Simulation summary

crystal & symmetry & functional & magnetic moment [μB/atom] \\
\hline
B2 ScAg & Pm-3m & r2SCAN meta-GGA & 0.00 \\